Calculated properties

compound, symmetry, system, functional, calculated energy gap [eV], experiment
Fe3Si, Fm-3m, -1.2% uniaxial strain along [001], DFT (LDA), 0.00, "unstrained Fe3Si (Fm-3m): band gap 0 eV (metallic, no gap)"
ordered W0.375Mo0.625, #44, -, DFT-HSE06, 0.00, -